DFT results

1. α-quartz SiO2(0001) with 9.7 geminal silanols per nm², reaction O-H* + WF6 → O-WF5* + HF (first ligand exchange), lateral cell size 1.44 nm²: transition-state theory on HSE06-D3(BJ)//r2SCAN+rVV10 (remark: r2SCAN+rVV10 missed its lab check on barriers; a lower path may exist) log10 k for the surface reaction of the adsorbed reactant (k in s⁻¹, 300 °C) 3.5, log10 k for the surface reaction of the adsorbed reactant (k in s⁻¹, 400 °C) 4.6